Computed values

We ran ωB97M-V/C-PCM//B3LYP-D4 on aqueous-phase rupture of the Ge–N linkage in GeF₃-NHGe(OH)₃, a molecular model of surface-oxidised germanium nitride, by H₂O₂ whose O–O bond stays unbroken (3 further explicit waters, etchant at 1 mol/L, associative path) (remark: this method missed its lab check; in ωB97M-V/SMD it lies below a neighboring minimum, so is no barrier from that side) and found that its ΔG of TS2 vs. separated reactants (H transfer, 25 °C) is 9.7 kJ mol⁻¹ and its Gibbs free energy of TS5 (H transfer) relative to the separated reactants at 25 °C is -46.1 kJ mol⁻¹. We ran DFT (r2SCAN) on an N dangling bond (backed by two Si) with added F near the interface of Si3N4 on the polar faces of GaN (5.4 Å into the amorphous Si3N4 from interface 1, the Ga face, (0001), of GaN against Si3N4) (remark: one site in one model; the site was built around H, so may be tight; a lower structure may be missing; the passivant doesn't stay bonded at the defect; the defect moves or rebonds away from this site; not checked against measurements) and found that its ΔE(passivation) with F₂ molecules as the source or sink of atoms, for ε_F at midgap in GaN (negative values exothermic) is -2.44 eV and its reaction energy for defect + HF → passivated defect + 1/2 H₂ (negative if exothermic), Fermi level at midgap of GaN is 0.38 eV. We ran r²SCAN+rVV10 on r²SCAN geometries on the recoil ejection of Cl from the surface of initially bare Al(110), then modified (added Cl: 4.4 per nm²) (kick along the outward normal to the Cl atom, which has 1 Cl-Al bond to the surface and is outermost, 0.90 nm² cell at 0 K) (remark: the same calculation in r2SCAN missed its lab check on differences between elements' cohesive energies) and found that its rigid dissociation energy for loss of neutral Cl (no atoms relaxed) is 3.86 eV. We ran ωB97M-V/SMD//B3LYP-D4 on the aqueous cleavage of the Cd-S bond of Cd(OH)(H2O)2-SH (a cluster model of CdS) by H3PO4 (3 further explicit waters, etchant at 1 mol/L, direct path with no adduct) (remark: this method missed its lab check; includes the metal's uptake of water; the metal may hold too few waters) and found that its E_elec(RC) rel. to isolated reactants is -138.9 kJ mol⁻¹, its electronic energy of the transition state relative to the separated reactants (2 Cd-O bonds form and Cd-S breaks) is -81.4 kJ/mol and its E_el(product complex) − E_el(separated reactants) is -82.7 kJ mol⁻¹. When the reaction CH3CH* + O* → CH3C* + OH* on Pt(111) is calculated with r²SCAN+rVV10//rev-vdW-DF2 (remark: not checked against measurements), the energy of reaction with all species adsorbed separately is -0.81 eV. We ran binary-encounter-Bethe (BEB) theory on Hartree-Fock orbitals with an ωB97M-V threshold on gaseous Mg(SiMe3)Cl (name: chloro(trimethylsilyl)magnesium) (remark: not checked against measurements) and found that its 10 eV total electron ionisation (EI) cross-section is 0.385 Å², its 12 eV total electron ionisation (EI) cross-section is 1.06 Å², its 15 eV total electron ionisation (EI) cross-section is 3.25 Å², its 20 eV total electron ionisation (EI) cross-section is 7.80 Å², its 30 eV total electron ionisation (EI) cross-section is 13.6 Å² and its 50 eV total electron ionisation (EI) cross-section is 17.7 Å². We ran DLPNO-CCSD(T)/CBS//B3LYP-D4 plus ωB97M-V/SMD solvation on the aqueous cleavage of the Si-P bond of SiH2(OH)-PH2 (a cluster model of phosphorus-doped silicon) by water (helped by NH3) (3 further explicit waters, etchant at 1 mol/L, associative path) (remark: this method missed its lab check) and found that its Gibbs energy change ΔG for forming the prereaction complex from the separated reactants at 25 °C is 22.2 kJ mol⁻¹, its ΔG‡(TS1) vs. separated reactants (Si–O formation + H transfer, 25 °C) is 59.9 kJ mol⁻¹, its Gibbs energy change from the separated reactants to the first intermediate (adduct) at 25 °C is 42.5 kJ mol⁻¹, its ΔG‡(TS2) with respect to the separated reactants for Si–P bond scission at 25 °C is 46.5 kJ mol⁻¹, its relative Gibbs energy ΔG of INT2 (bond cleaved, incoming group bound to the central atom, 25 °C, separated reactants as zero) is 17.4 kJ mol⁻¹ and its TS3 free energy referenced to the free reactants (H transfer, 25 °C) is 27.9 kJ mol⁻¹. When the band of the antisymmetric deformation of SiH3 bonded to Si (mixed with the antisymmetric deformation of SiH3 bonded to Ge; 2 modes per cell) at the reacting site after the step Si2H6(g) → SiH3* + SiH3* (at two bonded surface atoms (bare Si and bare Ge)) on otherwise hydrogen-terminated Si(110) surface (1.3 nm² cell) is calculated with r²SCAN+rVV10 (remark: the product may have lower forms), the weight of the assigned motion in the band is 54 %. When a substitutional Mo impurity at the Al site in rhombohedral LaAlO₃ is calculated with DD-RSH-CAM, the nearest-neighbour distance d_NN of Mo (neighbour: O), charge 0 is 2.04 Å, the Mo off-site displacement, q = 0 is 0.00 Å, the nearest-neighbour distance d_NN of Mo (neighbour: O), charge -1 is 2.08 Å and the Mo off-site displacement, q = -1 is 0.00 Å. We ran r²SCAN+rVV10 on MoO2Cl2 adsorbed on Ge(110), with one H on each top Ge atom (coverage 0.74 per nm², intact) and found that its surface deformation energy is 0.01 eV, its adsorbate preparation energy is 0.01 eV, its interaction term of the adsorption energy, with adsorbate and surface in their deformed geometries is -0.39 eV, its nonlocal dispersion component of E_ads is -0.25 eV, its ΔZPE of adsorption is 0.01 eV and its highest harmonic wavenumber of the adsorbate is 1028 cm⁻¹. When the gas-phase dissociative electron attachment e⁻ + As(NEt2)2(OH) → As(NEt2)2⁻ + OH is calculated with ωB97M-V//ωB97X-D3(BJ) (remark: not checked against measurements), the thermodynamic threshold (T = 0 K) is 2.75 eV. We ran DD-PBE0 on HSE06 geometries on Al on Hf's site next to Al on Hf's site in HfO2 [Pca21] (charge -1, spin 1/2, about C1 symmetry, nucleus: Hf with 7 O at 2.05 to 2.33 Å, 3.48 Å from the atom with the most spin) (remark: this charge is never the stable one; the electron may be partly the host's own) and found that its local spin population from Voronoi analysis is -0.001 electrons. We ran ωB97M-V//r²SCAN+rVV10 on the reaction O-H* + CoCp(CO)2 → O-Co(CO)2* + CpH (first ligand exchange) on OH-terminated α-Al₂O₃(0001) with a bridging-OH coverage of 15.3 per nm² (1.37 nm² cell) (remark: r2SCAN+rVV10 missed its lab check on barriers; includes a rearrangement after desorption) and found that its overall activation energy, largest rise from any state to a later one, with desorption included is 3.00 eV. When an In atom (bonded to 6 O; 3.96 Å from the defect) at an O vacancy (charge +2; the missing O was bonded to 1 In and 2 Ga; nearest metals Ga at 2.1 Å, In at 2.2 Å, Ga at 2.6 Å, Ga at 2.8 Å and In at 3.6 Å) in amorphous In-Ga oxide (In:Ga = 2:1) is calculated with DFT (r2SCAN) (remark: not checked against measurements; a learned potential made the glass; includes a lasting rearrangement of the glass; without the cell's charged background, about 0.2 eV higher per unit of positive charge; with the core hole its sign may differ), the initial-state ΔBE(In 1s) vs. the In mean in the defect-free film is -0.17 eV and the In 1s binding energy shift in the initial-state approximation, relative to the same atom without the defect is 0.08 eV. When the reaction Rh(EtCp)(CO)2* + H* → Rh(CO)2* + EtCpH* on Rh(111) (EtCpH: 1-ethylcyclopentadiene) is calculated with harmonic transition-state theory on RPBE//rev-vdW-DF2 (remark: a ligand is bound by another atom than usual; the path may rise further; only an estimate, as no saddle converged), the base-10 logarithm of the per-site reverse rate constant in s⁻¹ at 300 °C and unit coverages is 4.5. We ran LC-ωPBE-D3(BJ)/SMD//B3LYP-D4 on HF-mediated In–As bond scission in the InAs model cluster In(OH)₂(H₂O)-AsH₂ in water (2 further explicit waters, etchant at 1 mol/L, a path on which the metal first binds the new group) (remark: this method missed its lab check; includes the metal's uptake of water; the metal may hold too few waters) and found that its Gibbs energy change ΔG for forming the prereaction complex from the separated reactants at 25 °C is -13.7 kJ mol⁻¹, its Gibbs free energy change at 25 °C from the separated reactants to transition state 1 (In-F bond-forming step) is 9.1 kJ mol⁻¹, its relative free energy ΔG of IM1 at 25 °C (bond still intact, new ligand other than water at the metal centre, separated reactants taken as zero) is -30.2 kJ mol⁻¹, its free energy of the second transition state (2 hydrogen transfers) with respect to the isolated reactants at 25 °C is 53.9 kJ mol⁻¹, its ΔG of the second intermediate vs. separated reactants (bond intact, new ligand other than H2O on the metal, 25 °C) is 11.1 kJ mol⁻¹ and its Gibbs free energy change from the isolated reactants to transition state 3 (indium–arsenic bond scission) at 25 °C is 21.9 kJ mol⁻¹.